Simulation summary

With PBEsol+D3, we obtain for an atomically thin sheet of monoclinic ordered In0.75Ga0.25Se in Cm (1 layer) (remark: doubtful: it includes the strain energy of another functional's geometry) a formation energy per atom of -0.43 eV per atom.
Calculations on a sheet of 2H-NbS2 in P63/mmc (1 layer) with rVV10 yield a formation energy per atom of -1.07 eV per atom.
With DFT-r2SCAN, we obtain for monoclinic Cd2ZnMgO4 in Pm a formation energy per atom of -1.73 eV per atom.
With DFT-PBE, we obtain for orthorhombic Ga2Pt3Pd3 in Fmmm a formation energy per atom of -0.44 eV per atom.
Calculations on rhombohedral Nb4Ag2O11 in R3c with DFT-PBEsol yield a formation energy per atom of -2.28 eV per atom.
Calculations on tetragonal TiZrSr2O6 in P4/mmm with DFT-PBE yield a formation energy per atom of -3.16 eV per atom.
With optB88-vdW, we obtain for an atomically thin sheet of Janus PtSSe (1 layer) (remark: doubtful: it includes the strain energy of another functional's geometry) a formation energy per atom of -0.32 eV per atom.
Calculations on trigonal Zn3Ba3AsPTeO14 in P3 with PBE+D3 yield a formation energy per atom of -1.99 eV per atom.